{"compound": "Sn₃CaO₄", "system": "2D sheet, +3% in-plane biaxial strain", "method": "HSE06@PBE", "theoretical E_g^dir [eV]": 2.861}
{"compound": "PbSiCl6", "space_group": "C2", "system": "+2.4% uniaxial strain along [100]", "method": "GGA-PBEsol", "theoretical E_g^dir [eV]": 3.561}
{"compound": "Ge3Si5", "space_group": "Cmm2", "system": "+1.6% uniaxial strain along [010], other dimensions held", "method": "SCAN", "theoretical E_g^dir [eV]": 0.602}
{"compound": "BSbO₄", "space_group": "I4₁/amd, No. 141", "method": "r²SCAN", "theoretical E_g^dir [eV]": 2.190}